Calculated properties

homogeneous gas-phase protolytic reaction between Ta(CH3)3Cl2 and CH3CH2OH producing Ta(CH3CH2O)(CH3)3Cl and HCl / ωB97X-D3(BJ) / reacting Ta-Cl bond length in reactant 1: 2.33 angstrom / MBO(Ta–Cl) for the reacting bond in the first reactant: 1.11 / q(Ta) (Hirshfeld, reactant 1): 0.68 e / separation between the H and O atoms of the second reactant's reacting bond: 0.96 angstrom / H-O Mayer BO (reacting bond, reactant 2): 0.98